| Compound | Case | Method | Nearest-neighbour Pt–Se distance, charge state 0 [angstrom] | Magnitude of the Pt displacement from its lattice site for defect charge 0 [angstrom] | Nearest-neighbour Pt–Se distance, charge state -2 [angstrom] | Magnitude of the Pt displacement from its lattice site for defect charge -2 [angstrom] |
|---|---|---|---|---|---|---|
| alpha-germanium selenide | platinum substitutional on germanium (PtGe) | HSE06 hybrid DFT | 2.45 | 1.51 | 2.45 | 1.12 |